Within r2SCAN+rVV10, Zr–Hf–Sc–O glass (15.9 at.% Zr, 11.7 at.% Hf, 6.9 at.% Sc and 65.5 at.% O) (remark: a learned potential made the glass) is found to have a density of 6.445 g cm⁻³, an elastic modulus (E) of 137 GPa, an avg. CN of cations of 6.24, a mean nearest-neighbour bond distance of 2.111 Å and a formation energy of -3.71 eV per atom.
Within r2SCAN+rVV10, GeSiSbTe glass (atomic ratio Ge:Si:Sb:Te = 6:11:47:36) (remark: a learned potential made the glass) is found to have a density of 5.566 g cm⁻³, an elastic modulus (E) of 25.6 GPa, a mean coordination number (MCN) of 2.93, a mean nearest-neighbour bond distance of 2.776 Å and a formation energy of 0.0736 eV per atom.
Within r2SCAN+rVV10, Al–Si–Nb–Ta–O glass (18.3 at.% Al, 9.5 at.% Si, 4.6 at.% Nb, 2.8 at.% Ta and 64.9 at.% O) (remark: a learned potential made the glass) is found to have a density of 3.572 g cm⁻³, an elastic modulus (E) of 100 GPa, an avg. CN of cations of 4.52, a mean nearest-neighbour bond distance of 1.789 Å and a formation energy of -3.04 eV per atom.
Within r2SCAN+rVV10, GeAsSe glass (atomic ratio Ge:As:Se = 21:46:33) (remark: a learned potential made the glass) is found to have a density of 4.573 g cm⁻³, an elastic modulus (E) of 24.9 GPa, a mean coordination number (MCN) of 2.89, a mean nearest-neighbour bond distance of 2.447 Å and a formation energy of -0.0309 eV per atom.
Within r2SCAN+rVV10, Hf–Mg–Zr–O glass (18.4 at.% Hf, 10.3 at.% Mg, 8.1 at.% Zr and 63.2 at.% O) (remark: a learned potential made the glass) is found to have a density of 7.203 g cm⁻³, an elastic modulus (E) of 140 GPa, an avg. CN of cations of 5.98, a mean nearest-neighbour bond distance of 2.091 Å and a formation energy of -3.53 eV per atom.
Within r2SCAN+rVV10, amorphous Ge53Ti22Zr19Nb6 oxide (remark: a learned potential made the glass) is found to have a density of 4.175 g cm⁻³, an elastic modulus (E) of 74.7 GPa, an avg. CN of cations of 4.87, a mean nearest-neighbour bond distance of 1.895 Å and a formation energy of -2.48 eV per atom.
Si–La–Zr–O–N glass (20.7 at.% Si, 10 at.% La, 5 at.% Zr, 59.8 at.% O and 4.5 at.% N) was studied in r2SCAN+rVV10 (remark: a learned potential made the glass), where its density equals 4.150 g cm⁻³, its elastic modulus (E) equals 83.5 GPa, its avg. CN of cations equals 5.20, its mean nearest-neighbour bond distance equals 2.062 Å and its formation energy equals -3.16 eV per atom.
glassy TiSi (atomic ratio Ti:Si = 62:38) was studied in DFT-r2SCAN (remark: a learned potential made the glass), where its density equals 4.308 g cm⁻³, its mean coordination number (MCN) equals 11.9, its mean nearest-neighbour bond distance equals 2.806 Å and its formation energy equals -0.528 eV per atom.
Hf–Te–O glass (4.3 at.% Hf, 29 at.% Te and 66.7 at.% O) was studied in r2SCAN+rVV10 (remark: a learned potential made the glass), where its density equals 5.916 g cm⁻³, its elastic modulus (E) equals 52.3 GPa, its avg. CN of cations equals 4.29, its mean nearest-neighbour bond distance equals 1.984 Å and its formation energy equals -1.44 eV per atom.
amorphous Si39B28P28Ba5 oxide was studied in r2SCAN+rVV10 (remark: a learned potential made the glass), where its density equals 2.432 g cm⁻³, its elastic modulus (E) equals 44.1 GPa, its avg. CN of cations equals 3.97, its mean nearest-neighbour bond distance equals 1.655 Å and its formation energy equals -2.67 eV per atom.
In–Zn–W–Ga–O glass (21.9 at.% In, 11.2 at.% Zn, 4 at.% W, 2.8 at.% Ga and 60.2 at.% O) was studied in r2SCAN+rVV10 (remark: a learned potential made the glass), where its density equals 6.563 g cm⁻³, its elastic modulus (E) equals 92.4 GPa, its avg. CN of cations equals 5.15, its mean nearest-neighbour bond distance equals 2.073 Å and its formation energy equals -1.82 eV per atom.
Within r2SCAN+rVV10, Al–Ca–B–Si–O glass (19 at.% Al, 10.3 at.% Ca, 7.8 at.% B, 4.1 at.% Si and 58.8 at.% O) (remark: a learned potential made the glass) is found to have a density of 2.816 g cm⁻³, an elastic modulus (E) of 93.0 GPa, an avg. CN of cations of 4.58, a mean nearest-neighbour bond distance of 1.929 Å and a formation energy of -3.13 eV per atom.
Within r2SCAN+rVV10, amorphous Hf44Zr31Al25 oxynitride with 28% N (remark: a learned potential made the glass) is found to have a density of 7.094 g cm⁻³, an elastic modulus (E) of 151 GPa, an avg. CN of cations of 5.69, a mean nearest-neighbour bond distance of 2.077 Å and a formation energy of -2.98 eV per atom.
GeSiSbTe glass (atomic ratio Ge:Si:Sb:Te = 11:19:8:62) was studied in r2SCAN+rVV10 (remark: a learned potential made the glass), where its density equals 4.869 g cm⁻³, its elastic modulus (E) equals 18.3 GPa, its mean coordination number (MCN) equals 2.70, its mean nearest-neighbour bond distance equals 2.623 Å and its formation energy equals 0.0224 eV per atom.
Within r2SCAN+rVV10, amorphous Si76Y24 oxynitride with 54% N (remark: a learned potential made the glass) is found to have a density of 3.512 g cm⁻³, an elastic modulus (E) of 143 GPa, an avg. CN of cations of 4.56, a mean nearest-neighbour bond distance of 1.929 Å and a formation energy of -2.11 eV per atom.
Within r2SCAN+rVV10, Ga–In–Zn–O glass (22.5 at.% Ga, 10.8 at.% In, 8.3 at.% Zn and 58.3 at.% O) (remark: a learned potential made the glass) is found to have a density of 5.714 g cm⁻³, an elastic modulus (E) of 111 GPa, an avg. CN of cations of 4.74, a mean nearest-neighbour bond distance of 1.981 Å and a formation energy of -1.87 eV per atom.
Within r2SCAN+rVV10, In–Hf–Al–O glass (25.2 at.% In, 8.8 at.% Hf, 4.2 at.% Al and 61.8 at.% O) (remark: a learned potential made the glass) is found to have a density of 7.201 g cm⁻³, an elastic modulus (E) of 116 GPa, an avg. CN of cations of 5.65, a mean nearest-neighbour bond distance of 2.112 Å and a formation energy of -2.43 eV per atom.
Within r2SCAN+rVV10, Zr–Ti–Hf–O glass (14 at.% Zr, 10.3 at.% Ti, 9 at.% Hf and 66.7 at.% O) (remark: a learned potential made the glass) is found to have a density of 6.004 g cm⁻³, an elastic modulus (E) of 132 GPa, an avg. CN of cations of 6.17, a mean nearest-neighbour bond distance of 2.070 Å and a formation energy of -3.56 eV per atom.
Within r2SCAN+rVV10, Hf–Y–O glass (31.4 at.% Hf, 2.4 at.% Y and 66.3 at.% O) (remark: a learned potential made the glass) is found to have a density of 9.312 g cm⁻³, an elastic modulus (E) of 150 GPa, an avg. CN of cations of 6.53, a mean nearest-neighbour bond distance of 2.125 Å and a formation energy of -3.75 eV per atom.
Mg–Si–O glass (25 at.% Mg, 16.7 at.% Si and 58.3 at.% O) was studied in a learned potential, where its density equals 2.731 g cm⁻³, its atomic density equals 81.86 atoms/nm³ and its cation coordination number (average) equals 4.508.
Within r2SCAN+rVV10, Zr–La–Al–Hf–O glass (15.8 at.% Zr, 7.9 at.% La, 7.2 at.% Al, 5 at.% Hf and 64.2 at.% O) (remark: a learned potential made the glass) is found to have a density of 5.870 g cm⁻³, an elastic modulus (E) of 123 GPa, an avg. CN of cations of 6.21, a mean nearest-neighbour bond distance of 2.172 Å and a formation energy of -3.64 eV per atom.
Within a learned potential, Ge2As3Te5 glass is found to have a density of 5.144 g cm⁻³, an atomic density of 30.73 atoms/nm³ and an average CN of 2.771.
Si–Ca–O–N glass (33.9 at.% Si, 4.2 at.% Ca, 41.5 at.% O and 20.4 at.% N) was studied in r2SCAN+rVV10 (remark: a learned potential made the glass), where its density equals 2.680 g cm⁻³, its elastic modulus (E) equals 118 GPa, its avg. CN of cations equals 4.23, its mean nearest-neighbour bond distance equals 1.797 Å and its formation energy equals -2.31 eV per atom.
Within r2SCAN+rVV10, Si–Al–Zr–O–N glass (32.9 at.% Si, 4.9 at.% Al, 2.8 at.% Zr, 20.2 at.% O and 39.2 at.% N) (remark: a learned potential made the glass) is found to have a density of 3.145 g cm⁻³, an elastic modulus (E) of 187 GPa, an avg. CN of cations of 4.14, a mean nearest-neighbour bond distance of 1.773 Å and a formation energy of -1.71 eV per atom.